Relaxed structures from a DFT study of P at the coincidence interface of Rh(111) with two sheets of graphene

They can include metastable forms and reference structures, such as a clean host or a free molecule. Learned potentials proposed many of the starting structures, and made any amorphous part.

A slab (C64PRh91), relaxed in r2SCAN+rVV10 with the first 45 atoms held:
156
Lattice="9.3746 2.3196 0 -6.6962 6.9589 0 0 0 32.23" pbc="T T F"
C -3.356 3.497 9.67
C 5.347 3.485 9.67
C 4 3.873 9.671
C 6.356 4.457 9.671
C 3.663 5.233 9.67
C 4.673 6.205 9.671
C 5.68 2.144 9.925
C 3.005 2.914 9.928
C 7.684 4.075 9.928
C -2.361 4.456 9.925
C 2.336 5.615 9.925
C 4.34 7.546 9.928
C 4.676 1.186 10.109
C 3.344 1.572 10.128
C 7.012 1.767 10.12
C -0.698 2.72 10.128
C 8.012 2.727 10.109
C 1.674 3.304 10.109
C -1.03 4.066 10.109
C 1.343 4.65 10.12
C -2.7 5.798 10.12
C -4.032 6.185 10.109
C 2.008 6.963 10.109
C 3.008 7.923 10.128
C 2.346 0.584 10.385
C 0.992 0.979 10.434
C 0.657 2.349 10.385
C 9.347 2.323 10.385
C -0.012 5.023 10.369
C -0.347 6.391 10.406
C -1.7 6.785 10.369
C 0.67 7.366 10.369
Rh 0.968 2.531 12.643
Rh 9.034 2.502 12.643
Rh -0.329 4.842 12.638
Rh -4.348 7.182 12.643
Rh -1.699 7.15 12.638
Rh 0.985 7.182 12.638
Rh -1.703 2.513 12.715
Rh 3.668 2.546 12.715
Rh 6.334 2.536 12.712
Rh -3.027 4.827 12.712
Rh 5.01 4.845 12.739
Rh 2.348 4.853 12.712
Rh 3.69 7.157 12.715
P -2.44 7.688 4.37
C 4.799 1.264 6.143
C -2.979 7.224 6.161
C 4.42 2.624 6.384
C -2.601 5.872 6.449
C 2.395 0.679 6.536
C 3.091 2.995 6.532
C 5.426 3.575 6.486
C -3.606 4.921 6.537
C 5.092 4.927 6.538
C -0.576 7.817 6.529
C 2.078 2.02 6.633
C -1.938 3.183 6.643
C 6.77 3.186 6.581
C -3.273 3.568 6.573
C 2.755 4.344 6.63
C -4.95 5.311 6.596
C 3.756 5.314 6.579
C -1.274 5.502 6.604
C -1.608 1.826 6.681
C 7.103 1.825 6.661
C -0.937 4.153 6.708
C 1.414 4.73 6.739
C -0.259 6.478 6.659
C -5.283 6.671 6.681
C 3.426 6.67 6.651
C 2.084 7.053 6.748
C 0.073 0.094 6.789
C -0.264 1.444 6.777
C 0.743 2.409 6.764
C 0.407 3.767 6.765
C 1.078 6.088 6.751
C 1.746 8.402 6.777
Rh 5.012 1.739 14.849
Rh -1.675 4.08 14.85
Rh 0.987 4.06 14.84
Rh -3.033 6.403 14.839
Rh -0.346 6.392 14.84
Rh 2.319 6.397 14.849
Rh 1.006 8.713 14.84
Rh -0.337 1.749 14.86
Rh 2.325 1.746 14.859
Rh 3.661 4.064 14.859
Rh 6.362 4.068 14.858
Rh -5.705 6.401 14.859
Rh 5.008 6.404 14.858
Rh 0.992 0.98 17.024
Rh 3.676 0.979 17.02
Rh -3.028 3.3 17.02
Rh -0.35 3.305 17.02
Rh 2.332 3.3 17.023
Rh 5.011 3.301 17.02
Rh 7.687 3.3 17.023
Rh -4.365 5.618 17.023
Rh -1.687 5.619 17.014
Rh 0.992 5.618 17.014
Rh 3.671 5.617 17.02
Rh -0.347 7.939 17.013
Rh 2.327 7.934 17.02
Rh -1.684 2.524 19.218
Rh 0.991 2.525 19.22
Rh 3.668 2.526 19.218
Rh 6.352 2.523 19.213
Rh 9.031 2.527 19.22
Rh -0.348 4.845 19.213
Rh 2.328 4.846 19.213
Rh 5.01 4.846 19.211
Rh -3.023 4.85 19.213
Rh -4.365 7.168 19.22
Rh -1.686 7.167 19.213
Rh 0.994 7.165 19.213
Rh 3.673 7.169 19.218
Rh -0.347 1.754 21.417
Rh 2.334 1.755 21.417
Rh 5.012 1.754 21.412
Rh -1.685 4.073 21.412
Rh 0.994 4.075 21.412
Rh 3.673 4.074 21.412
Rh 6.35 4.073 21.412
Rh -5.702 6.392 21.417
Rh -3.022 6.392 21.412
Rh -0.345 6.393 21.411
Rh 2.333 6.393 21.412
Rh 5.012 6.392 21.412
Rh 0.993 8.712 21.412
Rh 0.994 0.981 23.584
Rh 3.673 0.981 23.584
Rh -3.024 3.3 23.582
Rh -0.346 3.302 23.584
Rh 2.333 3.301 23.584
Rh 5.011 3.3 23.582
Rh 7.689 3.3 23.585
Rh -4.362 5.62 23.585
Rh -1.684 5.62 23.585
Rh 0.993 5.621 23.585
Rh 3.672 5.621 23.582
Rh -0.346 7.939 23.585
Rh 2.332 7.939 23.584
Rh -1.686 2.528 25.733
Rh 0.993 2.529 25.733
Rh 3.671 2.529 25.733
Rh 6.348 2.529 25.733
Rh 9.028 2.529 25.733
Rh -3.025 4.848 25.733
Rh -0.347 4.848 25.733
Rh 2.332 4.849 25.732
Rh 5.01 4.848 25.732
Rh -4.365 7.168 25.733
Rh -1.687 7.168 25.734
Rh 0.993 7.168 25.733
Rh 3.672 7.168 25.733

A slab (C64PRh91), relaxed in r2SCAN+rVV10 with the first 45 atoms held:
156
Lattice="9.3746 2.3196 0 -6.6962 6.9589 0 0 0 32.23" pbc="T T F"
C -3.356 3.497 9.67
C 5.347 3.485 9.67
C 4 3.873 9.671
C 6.356 4.457 9.671
C 3.663 5.233 9.67
C 4.673 6.205 9.671
C 5.68 2.144 9.925
C 3.005 2.914 9.928
C 7.684 4.075 9.928
C -2.361 4.456 9.925
C 2.336 5.615 9.925
C 4.34 7.546 9.928
C 4.676 1.186 10.109
C 3.344 1.572 10.128
C 7.012 1.767 10.12
C -0.698 2.72 10.128
C 8.012 2.727 10.109
C 1.674 3.304 10.109
C -1.03 4.066 10.109
C 1.343 4.65 10.12
C -2.7 5.798 10.12
C -4.032 6.185 10.109
C 2.008 6.963 10.109
C 3.008 7.923 10.128
C 2.346 0.584 10.385
C 0.992 0.979 10.434
C 0.657 2.349 10.385
C 9.347 2.323 10.385
C -0.012 5.023 10.369
C -0.347 6.391 10.406
C -1.7 6.785 10.369
C 0.67 7.366 10.369
Rh 0.968 2.531 12.643
Rh 9.034 2.502 12.643
Rh -0.329 4.842 12.638
Rh -4.348 7.182 12.643
Rh -1.699 7.15 12.638
Rh 0.985 7.182 12.638
Rh -1.703 2.513 12.715
Rh 3.668 2.546 12.715
Rh 6.334 2.536 12.712
Rh -3.027 4.827 12.712
Rh 5.01 4.845 12.739
Rh 2.348 4.853 12.712
Rh 3.69 7.157 12.715
P 2.187 8.822 4.329
C 0.044 0.058 6.102
C 1.652 8.308 6.107
C -0.328 1.402 6.446
C 7.019 1.771 6.441
C -5.325 6.595 6.449
C 2.023 6.964 6.438
C -1.658 1.773 6.512
C 6.7 3.116 6.495
C -5.005 5.251 6.516
C 3.354 6.593 6.494
C 2.353 0.598 6.628
C 2.018 1.959 6.628
C 0.671 2.346 6.625
C 4.361 2.538 6.64
C 3.017 2.92 6.649
C -1.995 3.12 6.638
C -3.338 3.506 6.612
C 5.365 3.503 6.578
C 2.687 4.278 6.638
C -3.672 4.863 6.64
C 5.034 4.861 6.574
C 3.69 5.245 6.577
C 1.024 6.02 6.633
C -0.658 7.769 6.636
C 4.697 1.191 6.708
C 0.343 3.7 6.726
C -0.992 4.087 6.72
C 1.354 4.665 6.705
C -1.322 5.446 6.741
C -2.667 5.828 6.723
C -0.322 6.408 6.678
C -3.003 7.177 6.73
Rh 5.012 1.739 14.85
Rh -1.675 4.08 14.85
Rh 0.987 4.059 14.84
Rh -3.033 6.403 14.84
Rh -0.346 6.392 14.84
Rh 2.319 6.397 14.849
Rh 1.006 8.713 14.84
Rh -0.337 1.749 14.86
Rh 2.325 1.746 14.86
Rh 3.661 4.064 14.859
Rh 6.362 4.068 14.859
Rh -5.705 6.401 14.86
Rh 5.008 6.404 14.859
Rh 0.992 0.98 17.025
Rh 3.676 0.979 17.02
Rh -3.028 3.3 17.02
Rh -0.35 3.305 17.02
Rh 2.332 3.3 17.023
Rh 5.011 3.301 17.021
Rh 7.687 3.3 17.023
Rh -4.365 5.617 17.023
Rh -1.687 5.619 17.014
Rh 0.992 5.618 17.014
Rh 3.671 5.617 17.02
Rh -0.347 7.939 17.014
Rh 2.327 7.934 17.02
Rh -1.684 2.524 19.218
Rh 0.991 2.525 19.221
Rh 3.668 2.526 19.218
Rh 6.352 2.523 19.214
Rh 9.03 2.527 19.221
Rh -0.348 4.845 19.213
Rh 2.327 4.846 19.214
Rh 5.01 4.846 19.211
Rh -3.023 4.85 19.214
Rh -4.365 7.168 19.221
Rh -1.686 7.167 19.213
Rh 0.994 7.165 19.213
Rh 3.672 7.169 19.218
Rh -0.347 1.754 21.417
Rh 2.334 1.755 21.417
Rh 5.012 1.754 21.412
Rh -1.685 4.073 21.412
Rh 0.994 4.075 21.413
Rh 3.673 4.074 21.413
Rh 6.35 4.073 21.412
Rh -5.702 6.392 21.417
Rh -3.022 6.392 21.413
Rh -0.346 6.393 21.411
Rh 2.333 6.393 21.413
Rh 5.012 6.392 21.412
Rh 0.993 8.711 21.413
Rh 0.994 0.981 23.585
Rh 3.673 0.981 23.585
Rh -3.024 3.3 23.583
Rh -0.346 3.302 23.585
Rh 2.333 3.301 23.585
Rh 5.011 3.3 23.583
Rh 7.689 3.3 23.585
Rh -4.363 5.62 23.585
Rh -1.684 5.62 23.586
Rh 0.993 5.621 23.586
Rh 3.672 5.621 23.583
Rh -0.346 7.939 23.586
Rh 2.332 7.939 23.585
Rh -1.687 2.528 25.734
Rh 0.993 2.528 25.734
Rh 3.671 2.529 25.734
Rh 6.348 2.529 25.734
Rh 9.028 2.529 25.734
Rh -3.025 4.847 25.734
Rh -0.347 4.848 25.735
Rh 2.332 4.849 25.733
Rh 5.01 4.848 25.733
Rh -4.365 7.168 25.734
Rh -1.687 7.168 25.735
Rh 0.993 7.168 25.735
Rh 3.672 7.168 25.734

A slab (C64PRh91, net moment 3 μB), relaxed in r2SCAN+rVV10 with the first 45 atoms held:
156
Lattice="9.3746 2.3196 0 -6.6962 6.9589 0 0 0 32.23" pbc="T T F"
C -3.356 3.497 9.67
C 5.347 3.485 9.67
C 4 3.873 9.671
C 6.356 4.457 9.671
C 3.663 5.233 9.67
C 4.673 6.205 9.671
C 5.68 2.144 9.925
C 3.005 2.914 9.928
C 7.684 4.075 9.928
C -2.361 4.456 9.925
C 2.336 5.615 9.925
C 4.34 7.546 9.928
C 4.676 1.186 10.109
C 3.344 1.572 10.128
C 7.012 1.767 10.12
C -0.698 2.72 10.128
C 8.012 2.727 10.109
C 1.674 3.304 10.109
C -1.03 4.066 10.109
C 1.343 4.65 10.12
C -2.7 5.798 10.12
C -4.032 6.185 10.109
C 2.008 6.963 10.109
C 3.008 7.923 10.128
C 2.346 0.584 10.385
C 0.992 0.979 10.434
C 0.657 2.349 10.385
C 9.347 2.323 10.385
C -0.012 5.023 10.369
C -0.347 6.391 10.406
C -1.7 6.785 10.369
C 0.67 7.366 10.369
Rh 0.968 2.531 12.643
Rh 9.034 2.502 12.643
Rh -0.329 4.842 12.638
Rh -4.348 7.182 12.643
Rh -1.699 7.15 12.638
Rh 0.985 7.182 12.638
Rh -1.703 2.513 12.715
Rh 3.668 2.546 12.715
Rh 6.334 2.536 12.712
Rh -3.027 4.827 12.712
Rh 5.01 4.845 12.739
Rh 2.348 4.853 12.712
Rh 3.69 7.157 12.715
P -1.219 5.51 3.323
C 5.319 3.474 6.529
C 4.984 4.828 6.497
C 3.644 5.215 6.53
C 5.989 5.795 6.534
C 4.314 2.508 6.584
C 2.975 2.895 6.602
C -2.047 3.089 6.59
C 6.658 3.088 6.58
C 7.663 4.055 6.6
C 2.64 4.249 6.584
C -3.721 4.829 6.591
C 3.309 6.568 6.581
C 4.314 7.534 6.601
C 2.306 0.575 6.678
C 4.649 1.156 6.661
C -0.374 1.349 6.665
C 6.992 1.736 6.654
C 1.971 1.929 6.667
C 0.631 2.315 6.678
C 9.336 2.315 6.673
C 0.297 3.668 6.682
C -1.043 4.054 6.671
C 1.302 4.635 6.661
C -1.378 5.407 6.705
C -2.718 5.794 6.672
C 0.967 5.988 6.689
C -0.373 6.375 6.727
C -5.395 6.567 6.665
C 1.971 6.954 6.654
C -3.052 7.148 6.683
C -0.708 7.728 6.689
C 1.636 8.308 6.671
Rh 5.012 1.739 14.85
Rh -1.675 4.08 14.85
Rh 0.987 4.06 14.84
Rh -3.033 6.403 14.84
Rh -0.346 6.392 14.841
Rh 2.319 6.397 14.849
Rh 1.006 8.713 14.84
Rh -0.337 1.749 14.86
Rh 2.325 1.746 14.86
Rh 3.661 4.064 14.859
Rh 6.362 4.068 14.859
Rh -5.705 6.401 14.86
Rh 5.008 6.404 14.859
Rh 0.992 0.98 17.025
Rh 3.677 0.979 17.02
Rh -3.028 3.3 17.02
Rh -0.35 3.305 17.02
Rh 2.332 3.3 17.023
Rh 5.011 3.301 17.02
Rh 7.687 3.3 17.023
Rh -4.365 5.617 17.023
Rh -1.687 5.619 17.014
Rh 0.992 5.618 17.014
Rh 3.671 5.617 17.02
Rh -0.347 7.939 17.014
Rh 2.327 7.934 17.02
Rh -1.684 2.524 19.218
Rh 0.991 2.525 19.221
Rh 3.668 2.526 19.218
Rh 6.352 2.523 19.214
Rh 9.031 2.527 19.22
Rh -0.348 4.845 19.213
Rh 2.328 4.846 19.213
Rh 5.01 4.846 19.211
Rh -3.023 4.85 19.214
Rh -4.365 7.168 19.221
Rh -1.686 7.167 19.213
Rh 0.994 7.165 19.213
Rh 3.672 7.169 19.218
Rh -0.347 1.754 21.417
Rh 2.334 1.755 21.417
Rh 5.012 1.754 21.412
Rh -1.685 4.073 21.412
Rh 0.994 4.075 21.412
Rh 3.673 4.074 21.412
Rh 6.35 4.073 21.412
Rh -5.702 6.392 21.417
Rh -3.022 6.392 21.412
Rh -0.345 6.393 21.411
Rh 2.333 6.393 21.412
Rh 5.012 6.392 21.412
Rh 0.993 8.712 21.413
Rh 0.994 0.981 23.585
Rh 3.673 0.981 23.584
Rh -3.024 3.3 23.583
Rh -0.346 3.302 23.584
Rh 2.333 3.301 23.585
Rh 5.011 3.3 23.583
Rh 7.689 3.3 23.585
Rh -4.362 5.62 23.585
Rh -1.684 5.62 23.585
Rh 0.993 5.621 23.585
Rh 3.672 5.621 23.583
Rh -0.346 7.939 23.585
Rh 2.332 7.939 23.584
Rh -1.686 2.528 25.733
Rh 0.993 2.529 25.733
Rh 3.671 2.529 25.733
Rh 6.349 2.529 25.733
Rh 9.028 2.529 25.733
Rh -3.025 4.847 25.733
Rh -0.347 4.848 25.734
Rh 2.332 4.849 25.733
Rh 5.01 4.848 25.733
Rh -4.365 7.168 25.733
Rh -1.687 7.168 25.734
Rh 0.993 7.168 25.734
Rh 3.672 7.168 25.733

A slab (C64Rh91), relaxed in r2SCAN+rVV10 with the first 45 atoms held:
155
Lattice="9.3746 2.3196 0 -6.6962 6.9589 0 0 0 32.23" pbc="T T F"
C -3.356 3.497 9.67
C 5.347 3.485 9.67
C 4 3.873 9.671
C 6.356 4.457 9.671
C 3.663 5.233 9.67
C 4.673 6.205 9.671
C 5.68 2.144 9.925
C 3.005 2.914 9.928
C 7.684 4.075 9.928
C -2.361 4.456 9.925
C 2.336 5.615 9.925
C 4.34 7.546 9.928
C 4.676 1.186 10.109
C 3.344 1.572 10.128
C 7.012 1.767 10.12
C -0.698 2.72 10.128
C 8.012 2.727 10.109
C 1.674 3.304 10.109
C -1.03 4.066 10.109
C 1.343 4.65 10.12
C -2.7 5.798 10.12
C -4.032 6.185 10.109
C 2.008 6.963 10.109
C 3.008 7.923 10.128
C 2.346 0.584 10.385
C 0.992 0.979 10.434
C 0.657 2.349 10.385
C 9.347 2.323 10.385
C -0.012 5.023 10.369
C -0.347 6.391 10.406
C -1.7 6.785 10.369
C 0.67 7.366 10.369
Rh 0.968 2.531 12.643
Rh 9.034 2.502 12.643
Rh -0.329 4.842 12.638
Rh -4.348 7.182 12.643
Rh -1.699 7.15 12.638
Rh 0.985 7.182 12.638
Rh -1.703 2.513 12.715
Rh 3.668 2.546 12.715
Rh 6.334 2.536 12.712
Rh -3.027 4.827 12.712
Rh 5.01 4.845 12.739
Rh 2.348 4.853 12.712
Rh 3.69 7.157 12.715
C 5.284 3.387 6.538
C 4.949 4.741 6.5
C 3.609 5.128 6.533
C 5.954 5.708 6.522
C 4.279 2.421 6.595
C 2.94 2.808 6.615
C -2.082 3.001 6.575
C 6.623 3.001 6.585
C -1.078 3.967 6.644
C 7.628 3.967 6.599
C 2.605 4.161 6.592
C -3.756 4.741 6.571
C -2.752 5.707 6.642
C 3.274 6.481 6.577
C 1.936 6.867 6.648
C 4.279 7.447 6.592
C -0.409 1.262 6.665
C 1.936 1.842 6.675
C 0.596 2.228 6.68
C 0.261 3.581 6.672
C 1.267 4.548 6.655
C -1.413 5.32 6.668
C 0.932 5.901 6.675
C -0.408 6.287 6.699
C -5.43 6.48 6.661
C -3.087 7.06 6.671
C -4.426 7.447 6.678
C -0.743 7.641 6.678
C -2.082 8.028 6.659
C 1.601 8.22 6.667
C 0.261 8.607 6.653
C 2.605 9.187 6.672
Rh 5.012 1.739 14.85
Rh -1.675 4.08 14.85
Rh 0.987 4.06 14.84
Rh -3.033 6.403 14.84
Rh -0.346 6.392 14.841
Rh 2.319 6.397 14.85
Rh 1.006 8.713 14.84
Rh -0.337 1.749 14.86
Rh 2.325 1.746 14.86
Rh 3.661 4.064 14.859
Rh 6.362 4.068 14.859
Rh -5.705 6.401 14.86
Rh 5.008 6.404 14.859
Rh 0.992 0.98 17.025
Rh 3.677 0.979 17.02
Rh -3.028 3.3 17.02
Rh -0.35 3.305 17.02
Rh 2.332 3.3 17.024
Rh 5.011 3.301 17.021
Rh 7.687 3.3 17.023
Rh -4.365 5.618 17.023
Rh -1.687 5.619 17.014
Rh 0.992 5.618 17.014
Rh 3.671 5.617 17.02
Rh -0.347 7.939 17.014
Rh 2.327 7.934 17.02
Rh -1.684 2.524 19.218
Rh 0.991 2.525 19.221
Rh 3.668 2.526 19.218
Rh 6.352 2.523 19.214
Rh 9.031 2.527 19.221
Rh -0.348 4.845 19.213
Rh 2.328 4.846 19.214
Rh 5.01 4.846 19.211
Rh -3.023 4.85 19.214
Rh -4.365 7.168 19.221
Rh -1.686 7.167 19.213
Rh 0.994 7.165 19.213
Rh 3.672 7.169 19.218
Rh -0.347 1.754 21.417
Rh 2.334 1.755 21.417
Rh 5.012 1.754 21.412
Rh -1.685 4.073 21.412
Rh 0.994 4.075 21.413
Rh 3.673 4.074 21.412
Rh 6.35 4.073 21.412
Rh -5.702 6.392 21.417
Rh -3.022 6.392 21.413
Rh -0.345 6.393 21.411
Rh 2.333 6.393 21.413
Rh 5.012 6.392 21.412
Rh 0.993 8.712 21.413
Rh 0.994 0.981 23.585
Rh 3.673 0.981 23.585
Rh -3.024 3.3 23.583
Rh -0.346 3.302 23.585
Rh 2.333 3.301 23.585
Rh 5.011 3.3 23.583
Rh 7.689 3.3 23.585
Rh -4.363 5.62 23.585
Rh -1.684 5.62 23.586
Rh 0.993 5.621 23.586
Rh 3.672 5.621 23.583
Rh -0.346 7.939 23.586
Rh 2.332 7.939 23.585
Rh -1.686 2.528 25.734
Rh 0.993 2.529 25.733
Rh 3.671 2.529 25.734
Rh 6.348 2.529 25.733
Rh 9.028 2.529 25.733
Rh -3.025 4.848 25.733
Rh -0.347 4.848 25.734
Rh 2.332 4.849 25.733
Rh 5.01 4.848 25.733
Rh -4.365 7.168 25.733
Rh -1.687 7.168 25.734
Rh 0.993 7.168 25.734
Rh 3.672 7.168 25.734
